Computed values

DFT (LDA) run on Ir2TeSeF2 [No. 156], 25% unlike-species pairs, P3m1 ordering (remark: doubtful: it includes the strain energy of another functional's geometry) finished: energy measured from that of the P3m1 ordering with an unlike-pair fraction of 50% = 324.1 meV/atom